Computed values

Calculations on the (11-20) facet of Y₃C (space group R-3m, No. 166) (3.5 Å thick film) with optB88-vdW yield a theoretical band gap of 0.0 eV.

With SevenNet-0 (machine-learned potential), we obtain for Hg₄Zn₅CdS₆Te₄ (space group Cm, No. 8) an average volume per atom of 27 A^3/atom.

Calculations on TiRu2Ni2Al3 (space group Amm2) with SOGGA11 yield a near-Fermi-level density of states (DOS, window half-width ≈ 0.4 eV) of 0.490 states/eV per atom, an arithmetic mean of the Voigt and Reuss shear moduli of 75.71 GPa, an E_Hill of 196.9 GPa and a Poisson's ratio from the Hill-averaged bulk and shear moduli of 0.301.

Calculations on the (010) facet of Sr₂AlGeP (space group P2₁/m, No. 11) (16.9 Å thick film) with r2SCAN yield a valence band maximum below the vacuum level of 3.5 eV.